First-principles data

harmonic transition-state theory on rev-vdW-DF2 predicts that decomposition of adsorbed CHCC(O)CHCHCC to adsorbed CCCHCHCO and adsorbed CHC on the Rh(100) surface (remark: this method missed its lab check on barriers) has a log10(kf/s⁻¹) at 200 °C of 5.7, a log10(kf/s⁻¹) at 300 °C of 7.1, a log10(kf/s⁻¹) at 400 °C of 8.0 and a log₁₀(k_−1/s⁻¹), reverse step, per site with θ = 1 for each reacting adsorbate, T = 300 °C of 0.9.